Computed values

compound	space group	theory	formation energy [eV per atom]
VTi2LiF11	C2/m	PBE+U	-3.5